First-principles data

When Ge dangling bond back-bonded to two Ge and one O near the HfO<sub>2</sub>/Ge(001) interface (0.4 Å into the Ge from interface 2, the lower (001) face of Ge against HfO2, total charge 0, reaction: Ge-H + H2O → Ge-OH + H2) is calculated with r2SCAN (remark: one path at one site in one model; an end point may not be fully relaxed; may include a change elsewhere in the stack; the path dips below its start; not checked against measurements), the ΔE = E<sub>final</sub> − E<sub>initial</sub> is -0.25 eV.

When the removal of one surface atom as GaBr3(g) on InGaZnO<sub>4</sub> (amorphous, initially bare) after HBr adsorption to a surface coverage of 7.7 per square nanometer (1.16 nm^2 surface supercell) is calculated with HSE06//r2SCAN+rVV10 (remark: not checked against measurements; a rebuilt layer, which a real surface needn't reach; an upper bound; one patch of a glass that a learned potential made), the ΔE<sub>rem</sub> (minimum over sites found, any ligands supplied by the surface) is 3.42 eV.

When Mg on Ti's site next to a vacancy of O in rutile TiO2 [P42/mnm] (charge -1, spin 1/2, about C1 symmetry, nucleus: Ti with 6 O at 1.92 to 2.00 Å, 3.58 Å from the atom with the most spin, mean of 2 alike) is calculated with DD-PBE0 on HSE06 geometries (remark: hardly checked against measurements for such a metal; the orbital term is left out, and may be large), the ⁴⁷Ti anisotropic hyperfine coupling b (A∥ = a + 2b) is -0.42 MHz.

When tetragonal (P42/nmc) HfO2 with Sr on 6.25% of the cation sites and Mo on 6.25% of the cation sites (stress-free, one quasi-random Hf28Sr2Mo2O64 cell) is calculated with HSE06 (remark: not checked against measurements; the tetragonal cell is distorted, and is tetragonal only on average), the average high-frequency dielectric constant ε<sub>∞</sub> is 4.46.

When one H2 molecule in amorphous-phase Sc<sub>2</sub>O<sub>3</sub> (at one cell's bottleneck, in a ring of 4 Sc and 4 O atoms, centred 1.6 Å from the nearest atom of the undisturbed glass, closest contact H to O 1.69 Å) is calculated with r2SCAN+rVV10 (remark: a learned potential made the glass; for the intact gas, which may also react with the glass; the top is approximate, as no saddle converged), the length of the diffusive jump over the energy barrier is 5.0 Å, the net displacement of the most displaced host atom in the barrier-crossing event is 0.4 Å, the E<sub>m</sub> of that single hop from its higher-energy site (coarser settings) is 0.96 eV and the diffusion barrier of that individual hop from its more stable site, with coarser settings is 1.07 eV.

We ran HSE06 on r2SCAN geometries on an O atom (bonded to 1 In and 2 Ga; to 1 In, 2 Ga and 1 Zn without the defect; 2.48 Å from the defect) at an O vacancy holding one H (charge -1; as H on metal; the missing O was bonded to 2 Ga and 2 Zn; nearest metals Ga at 1.8 Å, Zn at 2.2 Å, Ga at 2.4 Å, Zn at 3.3 Å and Ga at 3.6 Å) in amorphous In-Ga-Zn oxide (In:Ga:Zn = 1:3:2) (remark: such values missed their lab check; a learned potential made the glass; metals trap two of the electrons, and in HSE06 such forms are almost never as stable as charge +1) and found that its nuclear quadrupole coupling constant C_Q of ¹⁷O is 5.08 MHz.

We ran r2SCAN on MgZnO2 (Pmc21) with F on 6.25% of the O sites (2.6×10²¹ cm⁻³) (ordered alloy, periodic array of neutral dopants, site beside 2 Mg and 2 Zn, at the undoped r2SCAN lattice, site symmetry m, no spin-orbit coupling) (remark: not checked against measurements; another form is close in energy, and other methods may prefer it) and found that its Fermi level position above the CBM is 1.530 eV.

We ran LAK on r2SCAN geometries on MgZnO2 (Pmc21) with Ge on 12.5% of the Zn sites (2.6×10²¹ cm⁻³) (ordered alloy, periodic array of neutral dopants, at the undoped r2SCAN lattice, site symmetry m, no spin-orbit coupling) (remark: not checked against measurements; the host is distorted throughout the cell; another form is close in energy, and other methods may prefer it) and found that its ΔE<sub>VBM</sub> (doped minus undoped, host cores aligned) is -0.047 eV, its Bloch character retained by the valence band edge is 68 % and its Ge character at the top of the valence band is 0.1 %.

When the reaction CoCp(CO)2* → CoCp(CO)* + CO* on Si-terminated CoSi2(111) precovered with 6.1 Co per nm² (cell cross-section 1.49 nm^2) is calculated with harmonic transition-state theory on r2SCAN+rVV10//rev-vdW-DF2 (remark: the same calculation in rev-vdW-DF2 missed its lab check on clean surfaces' barriers; may include the slab's own magnetism; an adsorbed state may be short-lived; it may split as it lands; may be too fast, as any rise to the separated fragments isn't counted), the log10(k<sub>f</sub>/s⁻¹) at 200 °C is 12.4, the log10(k<sub>f</sub>/s⁻¹) at 300 °C is 12.5 and the log10(k<sub>f</sub>/s⁻¹) at 400 °C is 12.6.

We ran BEEF-vdW on rev-vdW-DF2 geometries on an ordered monolayer of the carboxylic acid C19H38O2 (R-COOH → RCOO* + ½ H2, R = octadecyl) on Re(0001) (clean surface) (packing density 5.08 molecules/nm², 1 per supercell) (remark: this kind of calculation missed its lab check; such changes were mostly too negative) and found that its ΔΦ is -1.72 eV.

We ran transition-state theory with Eckart tunneling on PW6B95-D3(BJ)//ωB97X-D3(BJ) on the insertion reaction CuI + SiF<sub>2</sub> → Cu(SiF<sub>2</sub>I) in the gas phase (remark: the same calculation in ωB97M-V missed its lab check on rates; in ωB97M-V at 300 °C it's limited by collisions, so only an upper bound; part of the path wasn't followed, so the barrier may be higher; overstated, as the saddle lies below the reactants; may be far slower at low pressure) and found that its log₁₀ of the rate coefficient in cm³ molecule⁻¹ s⁻¹ at 100 °C in the high-pressure limit is -9.5, its log₁₀ of the rate coefficient in cm³ molecule⁻¹ s⁻¹ at 200 °C in the high-pressure limit is -9.4, its log₁₀ of the rate coefficient in cm³ molecule⁻¹ s⁻¹ at 300 °C in the high-pressure limit is -9.4 and its log₁₀ of the rate coefficient in cm³ molecule⁻¹ s⁻¹ at 400 °C in the high-pressure limit is -9.4.

When the reaction SiH<sub>2</sub>I<sub>2</sub>* → SiH<sub>2</sub>I* + I* on Si-terminated NbSi<sub>2</sub>(10-12) precovered with 3.9 N(CH<sub>3</sub>)<sub>2</sub> per nm² (cell cross-section 1.53 nm^2) is calculated with optB88-vdW//rev-vdW-DF2 (remark: the same calculation in rev-vdW-DF2 missed its lab check on clean surfaces' barriers; the layer rearranges into a higher form than its reference, and a lower one may exist; only an estimate, as no saddle converged), the reverse barrier referenced to the products adsorbed separately is 1.61 eV.

We ran RPBE//rev-vdW-DF2 on the reaction Sc(Me-amd)3* → Sc(CH3NC(CH3)NCH2)(Me-amd)2* + H* on Al/Sc-terminated Al3Sc(111) precovered with 3.4 C2H5 per nm² (2.03 nm² cell, Me-amd: N,N'-dimethylacetamidinate) (remark: the reactant is unbound in this method, so this means little) and found that its reaction barrier measured from the adsorbed reactant is 1.19 eV.

When the nearest metal to an H on metal at interstitial H (charge -1) in amorphous multicomponent oxide with In, Ga and Zn cations in a mole ratio of 2:1:1 is calculated with HSE06 on r2SCAN geometries (remark: such values missed their lab check; a learned potential made the glass; some sites include a lasting rearrangement of the glass; most sites probably have a lower form), the upper end of the range of unsigned ⁷¹Ga quadrupole couplings C_Q at 8 such gallium sites is 29.5 MHz and the 1σ dispersion of the absolute quadrupole coupling constant C_Q of gallium-71 over 8 sites occupied by gallium is 9.7 MHz.

When silicon on the niobium site in NbAl<sub>3</sub> [I4/mmm, no. 139] (rich limits from the elemental reference phases or the onset of spontaneous vacancy formation, neglecting secondary compound phases) is calculated with PBEsol on r2SCAN geometries (remark: not checked against measurements), the heat of solution of bulk silicon at the Nb-rich limit is 3.75 eV and the heat of solution of bulk silicon at the Al-rich limit is 2.05 eV.

When the recoil ejection of AlF from the surface of initially clean Al(111) with 3.6 F atoms added per nm² (single trajectory, E<sub>recoil</sub> = 5.645 eV, AlF kicked collectively along the outward normal, 3 Al–Al + 2 Al–F bonds to the surface, Al depth 1.57 Å below the top atom, cell area 0.83 nm², 0 K) is calculated with r2SCAN molecular dynamics, the m(AlF) within the atomic spheres at t = 223.54 fs is 0.00 Bohr magnetons.

We ran HSE06 on B on Ga's site next to Mn on Ga's site in wurtzite GaN [P63mc] (charge -1, spin 5/2, about C1 symmetry, nucleus: Ga with 4 N at 1.91 to 1.96 Å, 3.17 Å from the atom with the most spin, mean of 2 alike) (remark: the isotropic part lacks core polarization) and found that its ⁶⁹Ga principal hyperfine coupling constant (smallest in magnitude) is 7.13 MHz, its middle principal value of A(⁶⁹Ga) by magnitude is 7.88 MHz and its largest-magnitude principal value of the ⁶⁹Ga hyperfine tensor is 9.37 MHz.

We ran ωB97M-V//ωB97X-D3(BJ) on gaseous AsCl2(OiPr) (name: dichloro(isopropoxy)arsine) and found that its As 4p weight in the excess-electron MO of the relaxed anion is 73 %, its Cl 3p weight in the excess-electron MO of the relaxed anion is 18 %, its O 2p weight in the excess-electron MO of the relaxed anion is 5 % and its r<sub>rms</sub> (added-electron orbital, anion at its optimized geometry) is 1.8 Å.

We ran r2SCAN-D4/SMD//B3LYP-D4 on aqueous Si-Si bond oxidation by H<sub>2</sub>O<sub>2</sub> with added NH<sub>3</sub> in the SiHF<sub>2</sub>-SiH<sub>3</sub> cluster used to model silicon (3 more H2O in the explicit shell, preassociated etchant at 1 mol/L, alternative to the lowest route, oxidation via several elementary steps) (remark: this method missed its lab check) and found that its effective activation Gibbs energy at 25 °C (maximum rise above the lowest preceding minimum, reactants included) is 26.8 kJ mol⁻¹.

When the band of the C-C stretch of CH3 bonded to C (mixed with the rock of CH3 bonded to C; the highest in wavenumber of 3 such; 4 modes per cell) at the reacting site after the step Hf(NEtMe)4 → Hf(NEtMe)3* + NEtMe* on bare beta-Si<sub>3</sub>N<sub>4</sub> (0001) (supercell cross-section 1.5 nm²) is calculated with PBEsol (remark: the product may have lower forms), the mean bond distance of the stretching bonds is 1.522 Å.

We ran rev-vdW-DF2//r2SCAN+rVV10 on the reaction Si2Cl6(g) → Si2Cl5* + Cl* (dissociative adsorption; the two halves go to facing atoms of two dimer rows) at whichever two nearby dimer atoms give the lowest path (bare Ge and bare Ge) on bare Ge(001)-2×1 surface (periodic surface cell, 2.56 nm²) (remark: r2SCAN+rVV10 missed its lab check on barriers) and found that its activation energy from the start of the reaction path is 0.12 eV, its E<sub>TS</sub> relative to separated reactants is -0.41 eV, its reverse activation barrier E<sub>a</sub>(rev) is 0.88 eV and its overall activation energy, largest rise from any state to a later one is 0.12 eV.

We ran r2SCAN+rVV10 on wurtzite ZnS with Mg on 50% of the cation sites (stress-free, one quasi-random Zn24Mg24S48 cell) (remark: not checked against measurements) and found that its longitudinal wave velocity along the c axis at constant electric displacement is 6.25 km/s.

When AlHI* → AlH* + I* on Al/Cu-terminated η2-CuAl(001) (axes b < c < a) is calculated with harmonic transition-state theory on RPBE//rev-vdW-DF2, the log10(k<sub>f</sub>/s⁻¹) at 200 °C is 9.1, the log10(k<sub>f</sub>/s⁻¹) at 300 °C is 9.7, the log10(k<sub>f</sub>/s⁻¹) at 400 °C is 10.1 and the base-10 logarithm of the per-site reverse rate constant in s⁻¹ at 300 °C and unit coverages is 8.1.

When Be on Ta's site in amorphous Ta4N5 (mean over sites) is calculated with RPBE on r2SCAN geometries (remark: not checked against measurements; a learned potential made the glass; some hops differ from the host atom's; only 1 site gave a value; sites were chosen for an easy hop of the host's atom), the binding energy with an adjacent tantalum vacancy, positive when binding is favorable is 0.08 eV.